Calculated properties

formula & system & functional & remark & result \\
\hline
amorphous In-Ga-Zn oxide (In:Ga:Zn = 4:1:1) & Ga atom (bonded to 5 O; 3.96 Å from the defect) at an O vacancy (charge +2; the missing O was bonded to 2 In and 2 Zn; nearest metals In at 2.0 Å, Zn at 2.4 Å, In at 2.7 Å, Zn at 2.8 Å and In at 3.4 Å) & LAK on r2SCAN geometries & such values missed their lab check; a learned potential made the glass; includes a lasting rearrangement of the glass; the sign means little, as η is near 1 & quadrupole interaction constant C_Q of the ⁷¹Ga nucleus 6.5 MHz \\
amorphous In-Ga-O with In:Ga = 1:5 & Ga atom (neighbours O at 1.81, 1.82, 1.85 and 1.91 Å; nearest metal Ga at 3.17 Å; 2.41 Å from the defect) at interstitial H (charge +1; as a hydroxyl; nearest metals Ga at 2.3 Å, Ga at 2.4 Å, Ga at 2.5 Å, In at 3.1 Å and In at 3.2 Å) & DFT-r2SCAN & such values missed their lab check; a learned potential made the glass & quadrupole interaction constant C_Q of the ⁷¹Ga nucleus 14.8 MHz; EFG asymmetry parameter η 0.24 \\
amorphous InGaZnO4 of low density (5.53 g/cm³) & Ga atom (bonded to 4 O; 3.27 Å from the defect) at an O vacancy holding one H (charge -1; as H on metal; the missing O was bonded to 3 In and 1 Ga; nearest metals Ga at 1.9 Å, In at 2.6 Å, In at 2.7 Å, In at 3.1 Å and Ga at 3.2 Å) & DFT-r2SCAN & such values missed their lab check; a learned potential made the glass; metals trap two of the electrons, and in HSE06 such forms are almost never as stable as charge +1; includes a lasting rearrangement of the glass & quadrupole interaction constant C_Q of the ⁷¹Ga nucleus -14.0 MHz; EFG asymmetry parameter η 0.88 \\
Ga2O3 in the amorphous phase & Ga atom (bonded to 5 O at 1.90 to 2.07 Å), defect-free, quenched sample 1 & HSE06 on r2SCAN geometries & such values missed their lab check; a learned potential made the glass & quadrupole interaction constant C_Q of the ⁷¹Ga nucleus 7.0 MHz \\